Calculated properties

Ta-V-Cr-Ru compound TaVCrRu in P4mm by DFT (r2SCAN) → states at the Fermi level per eV per atom of its element (Ta 5d) 0.19, states at the Fermi level per eV per atom of its element (V 3d) 0.33, states at the Fermi level per eV per atom of its element (Cr 3d) 0.31, states at the Fermi level per eV per atom of its element (Ru 4d) 0.19